OH-terminated amorphous SiO2 (4.1 OH nm⁻²), etch step (*O)SiF3 + Cl2(g) → *OCl + SiClF3(g) (Cl2 breaking the last Si-O back bond; once the site has reacted with 1 HF), reaction site: Si, initial bonds to F: 1.56, 1.57 and 1.58 Å, to O: 1.59 Å, bond broken: 1.59 Å, cell area: 1.45 nm²; HSE06-D3(BJ)//r²SCAN+rVV10 with a CCSD(T) cluster correction (remark: not checked against measurements; one patch of a glass that a learned potential made; one site of one small amorphous model; the surface is metastable, as it has a lower form); energy change on adsorption of the intact reactant (negative if bound) -0.33 eV; reaction energy from separated reactants to separated products 1.60 eV; final-state energy relative to the separated reactants (products still adsorbed) 1.20 eV; energy required to desorb the volatile reaction product 0.40 eV